Calculated properties

| formula | symmetry | theory | total magnetic moment per atom [Bohr magnetons per atom] |
|---|---|---|---|
| ordered Mg0.2Cd0.8Te | I-4m2, No. 119 | r2SCAN+rVV10 | 0.00 |